protonolysis reaction TaCl5 + CH3CH(CH3)OH → Ta(CH3CH(CH3)O)Cl4 + HCl in the gas phase by ωB97X-D3(BJ) -> Ta-Cl distance (reacting bond in the first reactant) 2.27 Å, Ta-Cl Mayer bond order (reacting bond in the first reactant) 1.22, Hirshfeld charge on the Ta in the first reactant 0.61 e, H-O distance (reacting bond in the second reactant) 0.96 Å, H-O Mayer bond order (reacting bond in the second reactant) 0.98
formation of COOH* and H* from HCOOH* on the Ru(0001) slab with EtCp preadsorbed at a surface density of 1.3 nm⁻², simulation cell of 1.59 nm² in the surface plane by optB88-vdW//rev-vdW-DF2 (remark: the same calculation in rev-vdW-DF2 missed its lab check on clean surfaces' barriers; the clean surface's cell may differ in width) -> energy of the transition state less that on the clean surface, both relative to the gas -0.01 eV
model SiOCH surface (methylated a-SiO2, 2.8 Si-CH3 and 1.4 OH per nm²) bearing O-MoOCl3* formed from O-H* and MoOCl4 with release of HCl, reaction MoOCl3* + H2 → MoHOCl2* + HCl, 1.45 nm² supercell, gas pressure 10 Pa by transition-state theory on HSE06-D3(BJ)//r2SCAN+rVV10 (remark: not checked against measurements; one patch of a glass that a learned potential made; the reference surface relaxed to a lower form; the slab may have a lower form) -> log10 of the net rate per site in s⁻¹, ignoring competing reactions (150 °C) -11.2, log10 of the net rate per site in s⁻¹, ignoring competing reactions (250 °C) -8.6, log10 of the net rate per site in s⁻¹, ignoring competing reactions (350 °C) -6.8, log10 of the net rate per site in s⁻¹, ignoring competing reactions (450 °C) -5.5
gas-phase dissociative electron attachment e⁻ + SnEt4 → SnEt3⁻ + C2H5 by B2GP-PLYP-D3(BJ)//ωB97X-D3(BJ) (remark: not checked against measurements) -> thermochemical threshold energy at 0 K 1.13 eV
the reaction Al(CH3)Cl* → AlCl* + CH3* on Al-terminated θ-CuAl2(001) by r2SCAN+rVV10//rev-vdW-DF2 (remark: the same calculation in rev-vdW-DF2 missed its lab check) -> activation barrier from the adsorbed reactant 0.70 eV
tetragonal (P42/nmc) Hf0.5Zr0.5O2 with Sc on 3.12% of the cation sites and P on 3.12% of the cation sites, stress-free, one quasi-random Hf15Zr15ScPO64 cell by r2SCAN+rVV10 -> density 8.051 g/cm³, effective polar phonon frequency 198 cm-1
scission by aqueous HF2⁻ of the Zr–N bond in a Zr(OH)3-NH2 cluster modeling the oxidized surface of zirconium nitride, 3 additional explicit H₂O, etchant at 1 mol L⁻¹, path starting with binding of the new group at the metal center by ωB97M-V/C-PCM//B3LYP-D4 (remark: this method missed its lab check; the metal has fewer neighbors than in many solids, so may react far more easily than its film; the metal may hold too few waters; ωB97M-V's barriers on metals are below measured ones) -> Gibbs energy barrier at 25 °C (largest rise from the reactants or any minimum reached first) 56.5 kJ/mol, log10 of the Eyring rate per bond in s⁻¹ (25 °C, 1 mol/L of etchant) 2.9
a-Al2O3 with a surface OH coverage of 7.2 per nm², reaction O-H* + MoCl5 → O-MoCl4* + HCl at a full inhibitor layer of benzotriazole (bound by benzotriazole + OH* → C6H4N3* + H2O; 3.6 per nm²), 1.11 nm² supercell, gas pressure 10 Pa by transition-state theory on HSE06-D3(BJ)//r2SCAN+rVV10 (remark: not checked against measurements; a structure isn't fully relaxed; from a constrained structure, not a true saddle; one patch of a glass that a learned potential made; the slab has a lower form; with estimated vibrations) -> log10 of the rate constant of the reaction from the adsorbed state in s⁻¹ (400 °C) -20.4
Si-doped o-ZrO2 (Pca2₁) at 6.25% of the cation sites, with the dopants layered in successive adjacent cation planes perpendicular to b, no external stress, supercell composition Zr30Si2O64 by HSE06 on r2SCAN+rVV10 geometries (remark: not checked against measurements) -> computed band gap (counting any defect levels) 5.42 eV
reaction NH3* + F* → NH2* + HF* on β-Mo2N(001) by non-spin-polarized r2SCAN+rVV10//rev-vdW-DF2 in VASP (remark: the same calculation in rev-vdW-DF2 missed its lab check; these minima needn't be the lowest) -> forward barrier from the local minimum just before the transition state 1.489 eV, reverse barrier from the local minimum just after the transition state 0.045 eV
bare W(110) surface, reaction HfCp(NMe2)3 → C11H22HfN3* + H* (by C-H scission; HfCp(NMe2)3 = (cyclopentadienyl)tris(dimethylamido)hafnium) at a full inhibitor layer of trimethylamine (bound by NMe3 → C3H8N* + ½ H2; 3.4 per nm²), lateral cell area: 1.48 nm² by r2SCAN+rVV10 (remark: the inhibitors move aside, over an unknown barrier) -> Bader charge of the reacting C atom at the transition state 0.24 e, Bader charge of the reacting H atom at the transition state -0.25 e
amorphous In2O3, In atom (bonded to 6 O; 3.01 Å from the defect) at interstitial H (charge -1; as H on metal; nearest metals In at 1.8 Å, In at 2.0 Å, In at 2.2 Å, In at 3.0 Å and In at 3.4 Å) by HSE06 on r2SCAN geometries (remark: such values missed their lab check, which had only other elements; a learned potential made the glass; usually not the lowest form at this charge; includes a lasting rearrangement of the glass; the sign means little, as η is near 1) -> quadrupole coupling C_Q of ¹¹⁵In 156 MHz